{"compound": "SiO2 on Si(001)", "system": "Si atom (bonded to 1 S at 2.18 Å and 3 Si at 2.33 to 2.41 Å; bonded to the added S; 0.8 Å into the Si from the interface) at a Si dangling bond (backed by three Si, a model of the Pb1 centre) with added S (charge +1; at the interface) in a stack", "method": "HSE06 ΔSCF", "remark": "atoms' shifts narrowly missed their lab check; one small model of the interface; the frozen core made Si's shifts 12% too large in test molecules", "ΔE_B(Si 2p) relative to the same atom in the defect-free system [eV]": 0.68}
{"compound": "SiO2 on the {0001} faces of 4H-SiC", "system": "Si atom (bonded to 3 C at 1.94 to 1.96 Å and 1 Si at 2.59 Å; 1.6 Å from the defect's centre; 0.5 Å into the 4H-SiC from the interface at the Si face (0001) of 4H-SiC) at an O vacancy with added F (charge -1; 0.8 Å into the amorphous SiO2 from the interface at the Si face (0001) of 4H-SiC) in a stack", "method": "HSE06 ΔSCF", "remark": "atoms' shifts narrowly missed their lab check; one small model of the interface; the passivant doesn't stay bonded at the defect; the frozen core made Si's shifts 12% too large in test molecules", "Si 2p core-level shift relative to the mean binding energy inside defect-free 4H-SiC [eV]": -0.32}
{"compound": "monoclinic HfO2(001) on amorphous SiO2", "system": "Si atom (bonded to 4 O at 1.57 to 1.88 Å; 1.7 Å from the defect's centre; 3.8 Å into the amorphous SiO2 from the interface) at an O vacancy (charge +2; 4.6 Å into the amorphous SiO2 from the interface) in a stack", "method": "PBEsol ΔSCF on HSE06 geometries", "remark": "atoms' shifts narrowly missed their lab check; one small model of the interface; a final state kept from drawing electrons into an empty level; the frozen core made Si's shifts 12% too large in test molecules; not converged with the cell's size", "Si 2p XPS peak shift toward higher binding energy from the average position inside the amorphous SiO2 before the defect is introduced [eV]": 2.06, "ΔE_init(Si 2p) relative to the mean binding energy inside defect-free a-SiO2 [eV]": 2.33}
{"compound": "HfO2/SiO2 on (001) Si0.75Ge0.25 coherently strained to silicon", "system": "Si atom (bonded to 1 O at 1.67 Å, 1 C at 1.86 Å, 1 Si at 2.32 Å and 1 Ge at 2.33 Å; bonded to the added C; 0.7 Å into the Si0.75Ge0.25 from the Si0.75Ge0.25/SiO2 interface at the channel's upper face) at a Si dangling bond (backed by one Ge, one O and one Si) with added CH3 (charge 0; 0.2 Å into the amorphous SiO2 from the Si0.75Ge0.25/SiO2 interface at the channel's upper face) in a stack", "method": "r2SCAN ΔSCF on HSE06 geometries", "remark": "atoms' shifts narrowly missed their lab check; one small model of the interface; the alloy is an ordered stand-in; the frozen core made Si's shifts 12% too large in test molecules", "Si 2p binding energy minus its average over interior sites of the Si0.75Ge0.25 without the defect [eV]": 0.94}
{"compound": "commensurately grown Si0.5Ge0.5 on the (001) surface of silicon", "system": "Si atom (bonded to 3 Si at 2.33 to 2.35 Å and 1 Ge at 2.38 Å; 3.0 Å from the defect's centre; 0.7 Å into the Si0.5Ge0.5 from the interface) at interstitial H (charge +1; at the interface) in a stack", "method": "HSE06 ΔSCF", "remark": "atoms' shifts narrowly missed their lab check; one small model of the interface; the frozen core made Si's shifts 12% too large in test molecules", "ΔE_B(Si 2p) relative to the same atom in the defect-free system [eV]": 0.34}
{"compound": "SiO2-on-GaN heterostructure with (1-100) substrate orientation", "system": "Si atom (bonded to 1 H at 1.44 Å and 3 O at 1.59 to 1.60 Å; bonded to the added H; 1.9 Å into the amorphous SiO2 from the interface) at an N vacancy with added 2 H (charge 0; spin moment 1 μB; 0.3 Å into the amorphous SiO2 from the interface) in a stack", "method": "r2SCAN ΔSCF on HSE06 geometries", "remark": "atoms' shifts narrowly missed their lab check; one small model of the interface; the mean of any spin-split line; atoms move off their sites; a lower structure may be missing; the frozen core made Si's shifts 12% too large in test molecules", "Si 2p XPS peak shift toward higher binding energy from the average position inside the amorphous SiO2 before the defect is introduced [eV]": -0.90}
{"compound": "4H-SiC", "system": "osmium replacing silicon, 4H polytype, charge 0, on the Si site with 4 C at 1.89 to 1.90 Å, atom: Si with 4 C at 1.86 to 1.89 Å, 3.1 Å from the defect", "method": "HSE06 ΔSCF on r2SCAN geometries", "remark": "such values missed their lab check; the frozen core may make Si's shifts 10 to 20% too large", "ΔE_B(Si 2p) relative to the same site in the perfect lattice [eV]": -0.12, "Si 2p core-level binding energy shift relative to the average over Si sites in the perfect crystal [eV]": -0.14}